Q: What does r2SCAN+SOC give for the (110) surface plane of Mg3La4Ge in P4/mmm, no. 123 (t_film = 11.1 Å)?
A: The density of states within about 0.2 eV of the Fermi level is 0.840 states/eV per atom.

Task: estimate the DFT-LDA result for the (001) surface plane of Ti2MoGe6 in C222, no. 21 (t_film = 13.4 Å).
Answer: density of states within about 0.2 eV of the Fermi level 0.672 states/eV per atom

Q: What does r2SCAN meta-GGA give for the (001) surface of YZr2N3 in I4/mmm (20.9 Å film)?
A: The density of states within about 0.2 eV of the Fermi level is 0.226 states/eV per atom.

Q: What does DFT (PBEsol) give for a film, in (10-11) orientation, of V7Co6 (thickness of about 8 Å, with substitution of the outermost Co by Rh) (remark: doubtful: the cells may differ in a second way, such as a distortion that only some of them made, so their differences needn't come from the stated change)?
A: The density of states within about 0.2 eV of the Fermi level is 1.364 states/eV per atom, the spin polarisation near the Fermi level is -4.56 % and the largest spin moment on one atom is 1.122 μB.

Q: What does r2SCAN+SOC give for the (10-10) surface plane of Cu3Sn2Bi in P6_3/mmc, no. 194 (t_film = 7.3 Å)?
A: The density of states within about 0.2 eV of the Fermi level is 0.412 states/eV per atom.

Task: estimate the r2SCAN meta-GGA result for a film, in (0001) orientation, of Mg4IrCu2 (approximately 14 Å thick, indexed in the ordered unit cell, with In on the outermost Mg sites).
Answer: density of states within about 0.2 eV of the Fermi level 0.418 states/eV per atom

Task: estimate the r2SCAN meta-GGA result for the (11-20) surface plane of Ti3AgTe6 in R-3, no. 148 (t_film = 9.8 Å).
Answer: density of states within about 0.2 eV of the Fermi level 0.497 states/eV per atom

Task: estimate the DFT-LDA result for a sheet of VSnPtSe6 in Cm (2 layers).
Answer: density of states within about 0.2 eV of the Fermi level 0.411 states/eV per atom, spin polarisation near the Fermi level 84.19 % and largest spin moment on one atom 1.110 μB

Q: What does r2SCAN+D3(BJ) give for a sheet of Sb3Se4 in C2/m (2 layers) (remark: doubtful: the cells may differ in a second way, such as a distortion that only some of them made, so their differences needn't come from the stated change)?
A: The density of states within about 0.2 eV of the Fermi level is 0.203 states/eV per atom.

Q: What does mBEEF give for the (001) surface plane of YPdGe2 in Cmcm, no. 63 (t_film = 4.3 Å)?
A: The density of states within about 0.2 eV of the Fermi level is 0.741 states/eV per atom.

Q: What does HSE06 hybrid DFT give for TiMoSi in P-62m, no. 189?
A: The density of states within about 0.2 eV of the Fermi level is 0.602 states/eV per atom.

Q: What does HSE06 hybrid DFT give for Ru3CoAl4 in I4/mmm?
A: The density of states within about 0.2 eV of the Fermi level is 0.394 states/eV per atom.

Q: What does HSE06 hybrid DFT give for the (110) surface plane of TaCo in Cmcm, no. 63 (t_film = 12.7 Å)?
A: The density of states within about 0.2 eV of the Fermi level is 0.629 states/eV per atom.

Q: What does r2SCAN+rVV10 give for the (110) surface of MnRuIrGe in F-43m (6.3 Å film)?
A: The density of states within about 0.2 eV of the Fermi level is 0.747 states/eV per atom, the spin polarisation near the Fermi level is 1.67 % and the largest spin moment on one atom is 4.031 μB.

Q: What does rVV10 give for a sheet of Ni5AlSe2 in I4/mmm (1 layer)?
A: The density of states within about 0.2 eV of the Fermi level is 0.495 states/eV per atom.

Q: What does r2SCAN meta-GGA give for the (110) surface plane of Cu2HgGeSe2Te2 in Fmm2, no. 42 (t_film = 14.9 Å)?
A: The density of states within about 0.2 eV of the Fermi level is 0.236 states/eV per atom.

Q: What does vdW-DF-cx give for a (10-11) film of BaFe2H6 (about 9 Å thick (on the ordered crystal's own axes), with F for the outermost H)?
A: The density of states within about 0.2 eV of the Fermi level is 0.331 states/eV per atom, the spin polarisation near the Fermi level is -57.83 % and the largest spin moment on one atom is 2.874 μB.

Q: What does r2SCAN meta-GGA give for SrPt2CuGa in I-4m2?
A: The density of states within about 0.2 eV of the Fermi level is 0.400 states/eV per atom.

Task: estimate the rev-vdW-DF2 result for the (0001) surface of Rh2Al3 in P-3m1 (10.2 Å film).
Answer: density of states within about 0.2 eV of the Fermi level 0.529 states/eV per atom

Q: What does BLYP give for the (110) surface plane of Pd2In in C2/m, no. 12 (t_film = 3.7 Å) (remark: doubtful)?
A: The density of states within about 0.2 eV of the Fermi level is 0.390 states/eV per atom.

Task: estimate the HSE06 hybrid DFT result for the (10-10) surface of TaCrAlC in P63mc (7.7 Å film).
Answer: density of states within about 0.2 eV of the Fermi level 0.339 states/eV per atom, spin polarisation near the Fermi level 33.07 % and largest spin moment on one atom 3.001 μB

Task: estimate the r2SCAN meta-GGA result for the (110) surface of TaNbMo2 in P4/mmm (4.5 Å film).
Answer: density of states within about 0.2 eV of the Fermi level 1.314 states/eV per atom

Q: What does r2SCAN meta-GGA give for the (110) surface plane of LaPdIn4 in Cmcm, no. 63 (t_film = 4.4 Å)?
A: The density of states within about 0.2 eV of the Fermi level is 0.648 states/eV per atom.

Q: What does HSE06 hybrid DFT give for the (101) surface of V4W3 in I4/mmm (9.1 Å film)?
A: The density of states within about 0.2 eV of the Fermi level is 0.683 states/eV per atom.

Q: What does r2SCAN+SOC give for LaNb2Al4 in I4/mmm, no. 139?
A: The density of states within about 0.2 eV of the Fermi level is 0.798 states/eV per atom.

Task: estimate the r2SCAN meta-GGA result for the (11-20) surface plane of BaPd2Ge in R-3m, no. 166 (t_film = 8.7 Å).
Answer: density of states within about 0.2 eV of the Fermi level 0.815 states/eV per atom

Task: estimate the r2SCAN meta-GGA result for Sr3Mg2Au3Sn in Amm2, no. 38 (remark: doubtful).
Answer: density of states within about 0.2 eV of the Fermi level 0.556 states/eV per atom

Task: estimate the DFT (PBEsol) result for the (11-20) surface plane of Ir2BiO6 in P-31m, no. 162 (t_film = 5.3 Å) (remark: not the ground state).
Answer: density of states within about 0.2 eV of the Fermi level 0.729 states/eV per atom and largest spin moment on one atom 0.000 μB

Task: estimate the DFT (PBEsol) result for the (100) surface plane of UPtGe in Imm2, no. 44 (t_film = 4.3 Å).
Answer: density of states within about 0.2 eV of the Fermi level 2.470 states/eV per atom, spin polarisation near the Fermi level 55.92 % and largest spin moment on one atom 2.024 μB

Q: What does DFT-LDA give for the (110) surface of Zr4RuRh in P4/mmm (9.3 Å film)?
A: The density of states within about 0.2 eV of the Fermi level is 0.982 states/eV per atom.

Task: estimate the r2SCAN+SOC result for Ta5W in P4/mmm.
Answer: density of states within about 0.2 eV of the Fermi level 1.094 states/eV per atom

Task: estimate the DFT (PBEsol) result for UOS (uranium oxysulfide) in P4/nmm, no. 129 (remark: doubtful).
Answer: density of states within about 0.2 eV of the Fermi level 2.165 states/eV per atom and spin polarisation near the Fermi level 95.02 %